Simulation summary

Compound, System, Theory, Remark, Result
amorphous In-Ga-Zn oxide (In:Ga:Zn = 3:1:2), "O atom (bonded to 1 In, 1 Ga and 1 Zn at 1.84 to 2.25 Å), defect-free, quenched sample 5", r2SCAN with semicore states, "such values missed their lab check; a learned potential made the glass; the sign means little, as η is near 1", ¹⁷O quadrupole coupling constant (C_Q) -3.48 MHz
gas-phase reaction AlH2(vinyl) → AlH2 + vinyl, -, a collision-limit estimate on CCSD(T)//PBE0-D3(BJ), not checked against measurements, "maximum possible log10 k∞ at 200 °C, k∞ in s⁻¹ -23.7; maximum possible log10 k∞ at 300 °C, k∞ in s⁻¹ -16.4; maximum possible log10 k∞ at 400 °C, k∞ in s⁻¹ -11.3"
hydrogen-passivated Si(100)-2×1 surface with a single H on every dimer atom, "O atom (bonded to 2 Si of the surface) of reacted N2O (split into N2 (with no bond to the surface) and O (on Si)), coverage 0.85 × 10¹⁴ cm⁻²", HSE06 ΔSCF on r2SCAN+rVV10 geometries, not checked against measurements; other products may be lower, ΔBE(O 1s) vs. O bonded to N in N₂O(g) -5.78 eV
Ge dangling bond back-bonded to three O atoms near the GeO₂/Ge(001) interface, "3.7 Å into the amorphous GeO2 from interface 2, total charge 0, reaction: Ge-H + H2O → Ge-OH + H2", HISS + transition-state theory with a kT/h prefactor, one path at one site in one model; the products have a lower arrangement; not checked against measurements, "log10 k_−1 (k_−1 in s⁻¹, reverse step, ZPE-corrected) at 125 °C -9.8; log10 k_−1 (k_−1 in s⁻¹, reverse step, ZPE-corrected) at 400 °C -0.3"
Dy-doped polar orthorhombic ZrO₂ (Pca2₁) with Dy on 6.25% of cation sites and charge-compensating vacancies on 1.56% of O sites, "zero pressure, single Zr₃₀Dy₂O₆₃ SQS realization, lowest switching path found with all atoms free to move independently, 32 f.u.", HSE06 on r2SCAN+rVV10 geometries, not checked against measurements, switching barrier E_b 28.2 meV per formula unit
hcp Ti (101̄4)[12̄10] symmetric tilt boundary, -, r²SCAN, this method missed its lab check, "grain boundary energy 0.785 J/m²; excess volume divided by interface area, δV 0.08 Å"
ferroelectric orthorhombic hafnium oxide, "Agᵢ diffusion, path: the lowest for long-range travel along one line, charge +1", r²SCAN, a rival form or path lies close; not checked against measurements, "lowest principal component of the activation elastic dipole tensor, transition state minus the orientation average of the ground state (positive if the crystal expands) -7.4 eV; intermediate principal value of the saddle-point elastic dipole tensor relative to the orientation-averaged ground state (positive = expansive) 2.5 eV; largest eigenvalue of ΔP_ij = P_ij(saddle) − ⟨P_ij(ground state)⟩ averaged over orientations (positive for lattice expansion) 17.1 eV"
InGaZnO₄ in the amorphous phase, "O atom (neighbours Zn at 1.91 Å (which has 4 O), Zn at 2.06 Å (5 O), In at 2.09 Å (5 O), In at 2.28 Å (6 O)), defect-free, melt-quenched sample 6, broadened by 1 eV, energy scale aligned to the experimental peak of ZnO", r2SCAN with half a core hole, not checked against measurements; a learned potential made the glass, oxygen K-edge photoabsorption cross section at peak 1 of 5 1.17 Mb; O K-edge absorption cross section at the 2nd of 5 peaks 0.73 Mb; O K-edge XANES peak cross-section (peak 3 of 5) 0.76 Mb; σ_abs at the 4th of 5 O K-edge maxima 0.66 Mb; σ_abs at the 5th of 5 O K-edge maxima 0.74 Mb
amorphous Si₃N₄ with 4.3 NH₂ and 4.3 NH per 100 Å² of surface, "WF6 adsorbed on a full inhibitor layer of acetylacetone (enol) (bound by Hacac + NH2* → C5H7O2* + NH3; 3.4 per nm²), slab cell with a surface area of 1.16 nm²", rev-vdW-DF2//r2SCAN+rVV10, not checked against measurements; its electronic state is in doubt; one patch of a glass that a learned potential made; the slab has a lower form, molecular adsorption energy (negative if bound) -0.29 eV
oxygen outdiffusion at the niobium (110) surface, "1.6 O/nm², subsurface (≤ 2.15 Å deep) → surface, most stable site of each", RPBE + harmonic transition-state theory on rescaled rev-vdW-DF2 geometries and vibrations, -, "log₁₀ k (T = 200 °C, k in s⁻¹) 10.8; log₁₀ k (T = 300 °C, k in s⁻¹) 11.2; log₁₀ k (T = 400 °C, k in s⁻¹) 11.5"
4H-SiC/SiO₂ heterostructure formed on the polar faces, Si atom (bonded to 3 O at 1.62 to 1.68 Å and 1 C at 1.85 Å; 2.6 Å from the defect's centre; 0.9 Å into the amorphous SiO2 from the interface at the C face (000-1) of 4H-SiC) at an O vacancy (charge -1; spin moment 1 μB; 1.7 Å into the amorphous SiO2 from the interface at the C face (000-1) of 4H-SiC) in a stack, HSE06 ΔSCF, atoms' shifts narrowly missed their lab check; one small model of the interface; the mean of any spin-split line; the frozen core made Si's shifts 12% too large in test molecules, defect-induced shift in the Si 2p binding energy of the same atom -0.74 eV
amorphous In-Ga-Zn-O (In:Ga:Zn = 5:1:3), "O atom (bonded to 3 In at 1.99 to 2.11 Å), quenched structure 4, no defects", r²SCAN, such values missed their lab check; a learned potential made the glass, ¹⁷O quadrupole coupling constant (C_Q) -4.00 MHz; EFG tensor asymmetry 0.74
gaseous SiH(CF3), name: hydrido(trifluoromethyl)silicon, ωB97M-V//ωB97X-D3(BJ), -, ground-state multiplicity 1
low quartz (silica), "As substitutional on O, μ_tot(q = +2) = 1 μB, μ_tot(q = +1) = 0 μB, q = +2 in a metastable atomic configuration", DD-r2SCAN, the spin is unsure; a lower electronic state was found; a lower state was found, double donor level (+2/+1) above E_v 2.68 eV; double donor level (+2/+1) below E_c 7.90 eV
surface reaction Si₂H₆* + Br* → SiH₃SiH₂* + HBr* on the Si-terminated (111) surface of C54 TiSi₂, -, harmonic transition-state theory on rev-vdW-DF2, this method missed its lab check on barriers, "log₁₀(k_1/s⁻¹), forward step, per site with θ = 1 for each adsorbed reactant, T = 200 °C 2.1; log₁₀(k_1/s⁻¹), forward step, per site with θ = 1 for each adsorbed reactant, T = 300 °C 4.0; log₁₀(k_1/s⁻¹), forward step, per site with θ = 1 for each adsorbed reactant, T = 400 °C 5.3; lg(k_rev/s⁻¹) at 300 °C, site-normalised, unit coverages 10.8"
"GaN (wurtzite), Sc content 33.3% of cation sites", "(0001) epitaxial film, -2% biaxial strain, alloy modeled by one Ga₃₂Sc₁₆N₄₈ SQS", GGA-PBEsol, not checked against measurements, piezoelectrically stiffened longitudinal sound velocity along the c axis 7.33 km s⁻¹